[r²SCAN] quartz-type germanium oxide, aluminum-aluminum pair (Al(Ge)–Al(Ge)): pairing energy (Al(Ge)^- + Al(Ge)^0 ⇌ (Al(Ge)-Al(Ge))^-, isolated defects minus complex) = 0.35 eV, pairing energy (Al(Ge)^- + Al(Ge)^- ⇌ (Al(Ge)-Al(Ge))^2-, isolated defects minus complex) = -1.03 eV
[HSE] rutile titania, hydrogen-vacancy pair (H(i)–V(Ti)) (remark: sensitive to the host's soft mode; the host may rearrange around v_Ti–H_i(+1); the host may rearrange around v_Ti(0)): pairing energy (V(Ti)^0 + H(i)^+ ⇌ (V(Ti)-H(i))^+, isolated defects minus complex) = 0.39 eV
[HSE] cubic indium sesquioxide, zinc-gallium pair (Zn(In)–Ga(In)): pairing energy (Ga(In)^0 + Zn(In)^0 ⇌ (Ga(In)-Zn(In))^0, isolated defects minus complex) = 0.19 eV, pairing energy (Ga(In)^0 + Zn(In)^- ⇌ (Ga(In)-Zn(In))^-, isolated defects minus complex) = 0.00 eV
[PBE0] InGaZnO4 (IGZO) [P2/m, no. 10], vacancy-hafnium pair (V(Zn)–Hf(In)), long-range-ordered alloy: pairing energy (Hf(In)^+ + V(Zn)^2- ⇌ (Hf(In)-V(Zn))^-, isolated defects minus complex) = 0.92 eV
[HSE] beta-Ga2O3 [C2/m], Ca on Ga's site next to Mg on Ga's site (remark: the host may rearrange around Ca_Ga–Mg_Ga(+1)): pairing energy (Ca(Ga)^+ + Mg(Ga)^0 ⇌ (Ca(Ga)-Mg(Ga))^+, isolated defects minus complex) = 0.40 eV
[HSE] CuAu-I ordered InGaAs2 [P-4m2], Sn on In's site next to Te on As's site, an ordered alloy: pairing energy (Sn(In)^+ + Te(As)^+ ⇌ (Sn(In)-Te(As))^2+, isolated defects minus complex) = -0.44 eV
[HSE] β-silicon nitride, oxygen-magnesium pair (O(N)–Mg(Si)): pairing energy (Fermi energy at the valence band edge, isolated defects minus complex) = 1.24 eV, pairing energy (Fermi energy at mid-gap, isolated defects minus complex) = 2.61 eV
[HSE] monoclinic HfO2 [P21/c], S on O's site next to Ta on Hf's site (remark: the host may rearrange around S_O–Ta_Hf(+7); S_O–Ta_Hf(+7) may not be converged; the host may rearrange around S_O(+6); S_O(+6) may not be converged; a level of S_O–Ta_Hf may be missing): pairing energy (S(O)^6+ + Ta(Hf)^+ ⇌ (S(O)-Ta(Hf))^7+, isolated defects minus complex) = -1.16 eV